Task: estimate the r2SCAN+rVV10 on rev-vdW-DF2 geometries result for an ordered monolayer of the amine C18H39N (R-NH2 → RNH2*, R = octadecyl) on pristine Co(0001) (areal density 5.44 nm⁻², 2-molecule supercell) (remark: not checked against measurements; uncertain by about 0.2 μB).
Answer: spin moment of the ferromagnetic slab after coating minus that before 0.0 μB per molecule